With r²SCAN, we obtain for the (010) orthorhombic Rb2SiP2 surface (space group Ibam, #72) a γ_surf of 0.19 J m-2.